First-principles data

crystal  theory  remark  minimum adatom–Co distance at the TS of the lowest-barrier hop [Å]  h$_{TS}$ of the easiest hop (zero at the clean surface's outermost atom) [Å]  Bader charge at the saddle point for the most favorable hop [e]  adatom spin moment magnitude (Hirshfeld) at the lowest-barrier hopping saddle point [μ_B]
a single Cu adatom on Co(0001) with Ti in a quarter of its top layer  RPBE  the added element's arrangement is assumed  2.28  1.82  -0.13  0.00